Compound; System; Functional; Remark; Result
free-standing (001) slab of polar orthorhombic (Pca21) ZrO2 with 6 cation layers; biaxially strained by +1.5%, bare surfaces, polar axis [001], surface polarity assigned as cut; r2SCAN+rVV10; "not checked against measurements; the film left that phase as it relaxed, and what it became depends on the search"; "average bond length d_avg in cation layer 1 counted from the face on the positive side of the polarization 2.085 Å; average bond length d_avg in cation layer 2 counted from the face on the positive side of the polarization 2.134 Å; average bond length d_avg in cation layer 3 counted from the face on the positive side of the polarization 2.138 Å; average bond length d_avg in cation layer 4 counted from the face on the positive side of the polarization 2.138 Å; average bond length d_avg in cation layer 5 counted from the face on the positive side of the polarization 2.134 Å; average bond length d_avg in cation layer 6 counted from the face on the positive side of the polarization 2.085 Å"
free-standing (010) slab of polar orthorhombic (Pca21) HfO2 with 6 cation layers; bulk P along [001], HCl surface density of 1 per 26 Å² on each of the two faces; r2SCAN+rVV10; not checked against measurements; "average bond distance in metal layer 1 counting inward from the surface (mean of top and bottom) 2.135 Å; average bond distance in metal layer 2 counting inward from the surface (mean of top and bottom) 2.129 Å; average bond distance in metal layer 3 counting inward from the surface (mean of top and bottom) 2.134 Å"